First-principles data

Q: What does r²SCAN+U give for monoclinic InUCl<sub>4</sub> (space group C2/c, monoclinic)?
A: The electron density of states mass is 4.0 m_e, the effective density of conduction states at 300 K is 2e+20 per cm³, the distance to the next conduction band of its spin is 0.00 eV, the distance to the conduction bottom of the other spin is 0.21 eV, the hole mass is 12 m_e and the hole density of states mass is 5.4 m_e.

Task: estimate the r²SCAN+rVV10 shifted to the HSE06 gap result for monoclinic CsHgBr<sub>3</sub> (space group C2/c, monoclinic).
Answer: refractive index at 589 nm (along b) 2.14, refractive index at 589 nm (at 20° from c) 2.14 and refractive index at 589 nm (at 54° from a) 2.19